formula & space group & case & functional & remark & result \\
\hline
TiAgAl5 & P4/mmm & - & hybrid DFT (HSE06) & - & formation energy -0.12 eV per atom \\
ZrPt$_{2}$S$_{2}$Se$_{4}$ & No. 156 & - & DFT (LDA) & - & atomic volume 20.0 Å3/atom \\
ordered IrGa$_{0.5}$Al$_{0.5}$ & No. 123 & - & DFT (r2SCAN) & - & mass density 14.66 g/cm3; mean nearest-neighbor separation 2.602 Å; unit-cell parameter a 3.009 Å; unit cell dimension c 6.017 Å; mean distance between the iridium site and the 8 closest atoms 2.606 Å \\
Mg$_{3}$Cd$_{3}$Se$_{5}$Te & No. 156 & uniaxially strained by -1.6% along [0001] & hybrid DFT (HSE06) & without LO-TO splitting & ω$_{max}$(Γ) 313 cm⁻¹ \\
Nb$_{6}$C$_{3}$N$_{2}$ & No. 12 & - & PET-OMAD-S (machine-learned potential) & - & atomic volume 11.7 Å3/atom \\
Mg$_{2}$Zn$_{4}$S$_{5}$Te & No. 143 & - & SOGGA & doubtful: it includes the strain energy of another functional's geometry & formation energy -0.87 eV per atom \\
TaNbV$_{3}$ & No. 8 & under 9 GPa pressure & DFT-PBEsol & - & atomic volume 14.3 Å3/atom \\
Zr$_{2}$Ti$_{2}$AsSb & No. 107 & - & DFT (r2SCAN) & - & lowest ω$_{opt}$(Γ) (< 0 if imaginary) 98.57 cm⁻¹ \\